Simulation summary

Calculations on (1,3-cyclohexadiene)(p-cymene)ruthenium adsorbed on a full inhibitor layer of bis(dimethylamino)dimethylsilane (bound by SiMe2(NMe2)2 + H* → SiC4H12N* + C2H7N; 0.7 per nm²) on model SiOCH: methylated a-SiO2, 2.8 Si-CH3 nm⁻², 1.4 OH nm⁻² (1.45 nm² cell, gas at 10 Pa) with transition-state theory on HSE06-D3(BJ)//r²SCAN+rVV10 (remark: not checked against measurements; one patch of a glass that a learned potential made; the slab may have a lower form; with estimated vibrations) yield a log10 of the equilibrium site occupancy (fraction of sites) by the intact molecule at 250 °C, neglecting reactions of -6.9. Calculations on WF6 adsorbed on bare Ru(0001) (1.01 nm² cell, gas at 10 Pa) with transition-state theory on rev-vdW-DF2//r²SCAN+rVV10 (remark: this method missed its lab check on desorption) yield a log10 of the equilibrium site occupancy (fraction of sites) by the intact molecule at 250 °C, neglecting reactions of -7.7. With transition-state theory on HSE06-D3(BJ)//r²SCAN+rVV10, we obtain for WF6 adsorbed on amorphous HfO2 with 6.7×10¹⁴ OH/cm² (1.19 nm² cell, gas at 10 Pa) (remark: not checked against measurements; includes a rearrangement of the surface; one patch of a glass that a learned potential made) a log10 of the equilibrium site occupancy (fraction of sites) by the intact molecule at 250 °C, neglecting reactions of 0.0. With transition-state theory on ωB97M-V//r²SCAN+rVV10, we obtain for dicarbonyl(cyclopentadienyl)(ethyl)ruthenium adsorbed on a full inhibitor layer of acetylacetone (enol) (bound by Hacac + NH2* → C5H7O2* + NH3; 3.4 per nm²), less one molecule per cell, on amorphous Si3N4 with surface densities of 4.3 NH2 and 4.3 NH per nm² (1.16 nm² cell, gas at 10 Pa) (remark: not checked against measurements; one patch of a glass that a learned potential made; the slab has a lower form; with estimated vibrations) a log10 of the equilibrium site occupancy (fraction of sites) by the intact molecule at 250 °C, neglecting reactions of -5.9. With transition-state theory on rev-vdW-DF2//r²SCAN+rVV10, we obtain for H2 adsorbed on a full inhibitor layer of aniline (bound by aniline + OH* → C6H6N* + H2O; 2.3 per nm²) on hydroxylated m-ZrO2(-111), bridging OH coverage 4.5 nm⁻² (1.33 nm² cell, gas at 10 Pa) (remark: r2SCAN+rVV10 missed its lab check on layers' densities and losses) a log10 of the equilibrium site occupancy (fraction of sites) by the intact molecule at 250 °C, neglecting reactions of -7.9. Calculations on HfCl4 adsorbed on a full inhibitor layer of trimethoxy(propyl)silane (bound by Si(nPr)(OMe)3 → SiC6H15O3* + ½ H2; 1.8 per nm²), less one molecule per cell, on bare Pt(111) (1.67 nm² cell, gas at 10 Pa) with transition-state theory on optB88-vdW//r²SCAN+rVV10 (remark: not checked against measurements; with estimated vibrations) yield a log10 of the equilibrium site occupancy (fraction of sites) by the intact molecule at 250 °C, neglecting reactions of 0.0. Calculations on MoCl5 adsorbed on a full inhibitor layer of aniline (bound by aniline → C6H6N* + ½ H2; 2.6 per nm²), less one molecule per cell, on Mo (110), bare (1.54 nm² cell, gas at 10 Pa) with transition-state theory on optB88-vdW//r²SCAN+rVV10 (remark: not checked against measurements; with estimated vibrations) yield a log10 of the equilibrium site occupancy (fraction of sites) by the intact molecule at 400 °C, neglecting reactions of 0.0. With transition-state theory on rev-vdW-DF2//r²SCAN+rVV10, we obtain for (cyclopentadienyl)trimethoxohafnium adsorbed on a full inhibitor layer of acetic acid (bound by AcOH → C2H3O2* + ½ H2; 7.4 per nm²) on W (110), bare (1.48 nm² cell, gas at 10 Pa) (remark: not checked against measurements; with estimated vibrations) a log10 of the equilibrium site occupancy (fraction of sites) by the intact molecule at 250 °C, neglecting reactions of -10.8.